DFT results

Compound	Space group	Functional	Real permittivity ε′ at 633 nm	ε2 at 633 nm
RhYBa2O6	Fm-3m	DFT (r2SCAN)	2.3	6.1